NdOBr [Cmme], +1.5% uniaxial strain along [100] by PBE0 -> calculated band gap 5.22 eV
HgZnSn<sub>2</sub>O<sub>6</sub> [R3], (0001) in-plane biaxial strain of +2.4%, no out-of-plane cell relaxation by DFT-PBE -> electron effective mass 0.10 m_e
FeSi-type manganese monosilicide, -1% (001) biaxial strain by DFT-PBE -> density of states within about 0.2 eV of the Fermi level 0.614 states/eV per atom, spin polarisation near the Fermi level -50.90 %, largest spin moment on one atom 1.004 μB, energy relative to the unstrained cell 3.524 meV/atom, mean in-plane stress, positive in tension -4.579 GPa [experiment: unstrained MnSi (cubic B20, P213): ordered moment = 0.4 μB (for Mn, helimagnetic ordered state)]
HfSiC2 [Cm] by TPSS -> hole mass (harmonic mean over directions) 1.132 m_e
hexagonal zinc telluride [P6<sub>3</sub>mc] by DFT-PBE (remark: doubtful) -> static dielectric constant 11.6 [experiment: ZnTe (F-43m): static permittivity = 9.9]
Si<sub>6</sub>Ge<sub>3</sub>CSn<sub>2</sub> [P1], +2% (010) biaxial strain by DFT-PBEsol -> volume 21.0 Å³/atom
VO2 [Pnma] by HSEsol -> magnetic moment 0.33 μB/atom
Sc<sub>3</sub>YIn<sub>2</sub>Al<sub>3</sub>N<sub>9</sub> [P31m] by DFT-PBEsol -> formation energy -1.23 eV/atom
Y<sub>2</sub>ScAlO<sub>6</sub> [P4/mmm] by DFT-PBE -> electron effective mass 0.51 m_e
InAl2P3 [R3] by DFT-PBE -> formation energy -0.48 eV/atom
ordered Sn<sub>0.5</sub>Ge<sub>0.5</sub>Te [P4/mmm], +2% (100) biaxial strain by DFT-PBE -> energy relative to the unstrained cell 7.055 meV/atom, mean in-plane stress, positive in tension 1.755 GPa
Hf<sub>3</sub>Si<sub>3</sub>N<sub>8</sub> [R3] by PET-OMat-S+D3(BJ) (machine-learned potential) -> elastic constant C44 83.33 GPa, Poisson's ratio (Hill average) 0.275, longitudinal speed of sound in a polycrystal 5.890 km/s, transverse speed of sound in a polycrystal 3.282 km/s, elastic Debye temperature 481.1 K